Calculated properties

Task: estimate the HSE06 at r2SCAN's lattice result for tin at a substitutional site paired with oxygen at a substitutional site in cubic diamond (carbon) (charge 0, Cs symmetry, atom: the defect's O, with 2 C and 1 Sn as neighbours).
Answer: single-atom (Einstein) wavenumber (stiffest axis, with all other atoms held) 950 cm-1

Q: What does DFT (r2SCAN) give for a silicon antisite on the carbon site paired with a nitrogen-for-carbon substitution in 4H-silicon carbide (4H polytype, charge -1, Cs symmetry, atom: the defect's N, with 4 Si as neighbours) (remark: the structure may be metastable in r2SCAN; may depend on the cell's size and k-points)?
A: The single-atom (Einstein) wavenumber (stiffest axis, with all other atoms held) is 735 cm-1, the single-atom (Einstein) wavenumber (middle axis, with all other atoms held) is 556 cm-1 and the single-atom (Einstein) wavenumber (softest axis, with all other atoms held) is 387 cm-1.

Task: estimate the DFT (r2SCAN) result for a phosphorus-for-tellurium substitution paired with a phosphorus-for-tellurium substitution in cubic cadmium telluride (charge +1, C2v symmetry, atom: one of the defect's two P, with 1 P and 3 Cd as neighbours).
Answer: single-atom (Einstein) wavenumber (stiffest axis, with all other atoms held) 345 cm-1, single-atom (Einstein) wavenumber (middle axis, with all other atoms held) 268 cm-1 and single-atom (Einstein) wavenumber (softest axis, with all other atoms held) 190 cm-1

Q: What does HSE06 at r2SCAN's lattice give for a silicon-for-aluminum substitution in zinc-blende aluminum arsenide (charge +1, Td symmetry, atom: the defect's Si, with 4 As as neighbours)?
A: The single-atom (Einstein) wavenumber (stiffest axis, with all other atoms held, 64-site cell, one k-point) is 354 cm-1.

Q: What does RPBE at r2SCAN's lattice give for a fluorine-for-oxygen substitution paired with an aluminum-for-scandium substitution in cubic scandium oxide (charge -1, C1 symmetry, atom: the defect's Al, with 5 O and 1 F as neighbours)?
A: The single-atom (Einstein) wavenumber (stiffest axis, with all other atoms held, 80-site cell, one k-point) is 435 cm-1.

Q: What does DFT (r2SCAN) give for interstitial fluorine paired with a phosphorus-for-germanium substitution in zinc-blende SiGe (an ordered alloy, charge 0, C3v symmetry, atom: the defect's F, with 1 Si as neighbours)?
A: The single-atom (Einstein) wavenumber (stiffest axis, with all other atoms held) is 413 cm-1, the single-atom (Einstein) wavenumber (middle axis, with all other atoms held) is 255 cm-1 and the single-atom (Einstein) wavenumber (softest axis, with all other atoms held) is 254 cm-1.

Q: What does DFT (r2SCAN) give for C on B's site next to O on N's site in BN (space group F-43m) (charge -1, Cs symmetry, atom: the defect's C, with 2 N and 1 B as neighbours)?
A: The single-atom (Einstein) wavenumber (stiffest axis, with all other atoms held) is 1062 cm-1, the single-atom (Einstein) wavenumber (middle axis, with all other atoms held) is 1026 cm-1 and the single-atom (Einstein) wavenumber (softest axis, with all other atoms held) is 658 cm-1.

Task: estimate the DFT (r2SCAN) result for interstitial hydrogen paired with a lithium-for-aluminum substitution in w-aluminum nitride (charge +1, Cs symmetry, atom: the defect's Li, with 1 H, 4 N and 3 Al as neighbours) (remark: the ground state's spin is unsure).
Answer: single-atom (Einstein) wavenumber (stiffest axis, with all other atoms held) 518 cm-1, single-atom (Einstein) wavenumber (middle axis, with all other atoms held) 474 cm-1 and single-atom (Einstein) wavenumber (softest axis, with all other atoms held) 412 cm-1

Q: What does DFT (r2SCAN) give for interstitial hydrogen paired with interstitial hydrogen in cubic zinc telluride (charge 0, nearly D2d symmetry, atom: the other of the defect's two H, with 1 H as neighbours)?
A: The single-atom (Einstein) wavenumber (stiffest axis, with all other atoms held) is 3014 cm-1, the single-atom (Einstein) wavenumber (middle axis, with all other atoms held) is 484 cm-1 and the single-atom (Einstein) wavenumber (softest axis, with all other atoms held) is 359 cm-1.

Q: What does DFT (r2SCAN) give for interstitial hydrogen paired with a tungsten-for-hafnium substitution in HZO (HfZrO4) (space group #7) (polar orthorhombic phase, Hf and Zr in alternate (001) planes, charge 0, C1 symmetry, atom: the defect's H, with 1 W, 2 O and 1 Zr as neighbours)?
A: The single-atom (Einstein) wavenumber (stiffest axis, with all other atoms held) is 2083 cm-1, the single-atom (Einstein) wavenumber (middle axis, with all other atoms held) is 1248 cm-1 and the single-atom (Einstein) wavenumber (softest axis, with all other atoms held) is 1185 cm-1.